Within PBEsol, LuSc3In4 (I4/mmm) is found to have an electronic DOS in a window of about ±0.4 eV centered on the Fermi energy of 0.830 states/eV per atom, a G_VRH of 35.76 GPa, a Young's modulus (Voigt–Reuss–Hill average) of 91.96 GPa, a highest zone-center phonon frequency of the computed cell of 235.8 cm-1, a mixing enthalpy with respect to P4/mmm ScIn and P4/mmm LuIn of 6.450 meV/atom and a polycrystalline Poisson's ratio ν (Hill average) of 0.286.
Within r2SCAN, MnNi (P4/mmm) (lattice fixed to that of MnCu) is found to have an electronic DOS in a window of about ±0.4 eV centered on the Fermi energy of 0.769 states/eV per atom, a highest zone-center phonon frequency of the computed cell of 235.0 cm-1 and a largest atomic spin magnetic moment of 3.890 μB.
Y2BiO2 (I4/mmm) was studied in TM, where its electronic DOS in a window of about ±0.4 eV centered on the Fermi energy equals 0.121 states/eV per atom.
Within r2SCAN+D3(BJ)-ATM, O3ScV (R3c) is found to have an electronic DOS in a window of about ±0.4 eV centered on the Fermi energy of 0.259 states/eV per atom, a spin polarization near EF of 100 %, a largest atomic spin magnetic moment of 1.613 μB and a mixing enthalpy with respect to R-3c V2O3 and R-3c Sc2O3 of 17.15 meV/atom.
RhRu3Sn8 (P422) ((100)-plane biaxial strain: +1%) was studied in PBEsol, where its electronic DOS in a window of about ±0.4 eV centered on the Fermi energy equals 0.574 states/eV per atom, its E_strain equals 2.981 meV/atom and its mean in-plane stress (negative in compression) equals 2.392 GPa.
Zr2VN3 (C2/m) was studied in LDA+SOC, where its electronic DOS in a window of about ±0.4 eV centered on the Fermi energy equals 0.594 states/eV per atom, its largest atomic spin magnetic moment equals 0.318 μB and its magnitude of the largest atomic orbital magnetic moment equals 0.007 μB.
Within mBEEF, Zr4V2CN5 (P3m1) is found to have an electronic DOS in a window of about ±0.4 eV centered on the Fermi energy of 0.437 states/eV per atom.
Within PBEsol+SOC, CuPt4 (I4/m) is found to have an electronic DOS in a window of about ±0.4 eV centered on the Fermi energy of 1.063 states/eV per atom.
VRh (Cmcm) was studied in PBEsol, where its electronic DOS in a window of about ±0.4 eV centered on the Fermi energy equals 0.935 states/eV per atom, its G_VRH equals 104.0 GPa, its Young's modulus (Voigt–Reuss–Hill average) equals 274.6 GPa, its polycrystalline Poisson's ratio ν (Hill average) equals 0.321, its isotropic aggregate VP equals 6.391 km/s and its vt (polycrystal) equals 3.281 km/s.
Within HSE06, Y3AlN (Pm-3m) is found to have an electronic DOS in a window of about ±0.4 eV centered on the Fermi energy of 0.316 states/eV per atom.
Ti4ZrS5Se5 (P3m1) was studied in LDA, where its electronic DOS in a window of about ±0.4 eV centered on the Fermi energy equals 0.356 states/eV per atom.
NiTa2 (Fmmm) was studied in rVV10, where its electronic DOS in a window of about ±0.4 eV centered on the Fermi energy equals 0.968 states/eV per atom.
Within BLYP, Ti2Ir2Rh3Pt (Fmmm) is found to have an electronic DOS in a window of about ±0.4 eV centered on the Fermi energy of 0.709 states/eV per atom.
S5Se3Sn3Ta (Pm) was studied in optB88-vdW, where its electronic DOS in a window of about ±0.4 eV centered on the Fermi energy equals 0.197 states/eV per atom.
Within PBEsol, Ba3Pd3Zn3AlSi2 (Cm) is found to have an electronic DOS in a window of about ±0.4 eV centered on the Fermi energy of 0.575 states/eV per atom.
Within rev-vdW-DF2, CdCo2HfZr (C2) is found to have an electronic DOS in a window of about ±0.4 eV centered on the Fermi energy of 0.923 states/eV per atom.
ordered Ba0.25Sr0.75Al2 (P3m1) (lattice fixed to that of BaCa3Al8) was studied in HISS+SOC, where its electronic DOS in a window of about ±0.4 eV centered on the Fermi energy equals 0.379 states/eV per atom.
Within r2SCAN, SeSiTh (I4/mmm) is found to have an electronic DOS in a window of about ±0.4 eV centered on the Fermi energy of 0.174 states/eV per atom.
Within r2SCAN, MgSc2Hf (Cmmm) is found to have an electronic DOS in a window of about ±0.4 eV centered on the Fermi energy of 0.970 states/eV per atom.
NiPd3W (Cm) was studied in rVV10, where its electronic DOS in a window of about ±0.4 eV centered on the Fermi energy equals 0.792 states/eV per atom.
L12 CuPt3 (Pm-3m) was studied in rev-vdW-DF2 (remark: doubtful), where its electronic DOS in a window of about ±0.4 eV centered on the Fermi energy equals 0.845 states/eV per atom.
Mo2O8W (P-3m1) ((0001)-plane biaxial strain: -1.5%) was studied in HSE06, where its electronic DOS in a window of about ±0.4 eV centered on the Fermi energy equals 0.206 states/eV per atom.
Within LDA, Co2NiRuSi8 (P4/mmm) ((001)-plane biaxial strain: +3%) is found to have an electronic DOS in a window of about ±0.4 eV centered on the Fermi energy of 0.400 states/eV per atom.
Within vdW-DF-cx, NbPt2Ni (C2/m) is found to have an electronic DOS in a window of about ±0.4 eV centered on the Fermi energy of 1.174 states/eV per atom and a largest atomic spin magnetic moment of 0.000 μB.